Calculated properties

With r2SCAN, we obtain for the (001) surface of Sr2SnGe in P21/m (ending in Sr over Ge) a work function of 2.1 eV. With r2SCAN, we obtain for a (001) slab of Cu2Bi2YO4Se2 in I4/mmm (outermost layer Se, subsurface 2 Cu) a work function of 5.9 eV. Calculations on a (11-20) slab of AgCaP in P-62m (outermost layer 2 Ca, subsurface Ca) with r2SCAN yield a work function of 2.3 eV. Calculations on the (001) surface of LaSn3S6 in P21/m (ending in Sn over S) with r²SCAN+rVV10 yield a work function of 5.1 eV.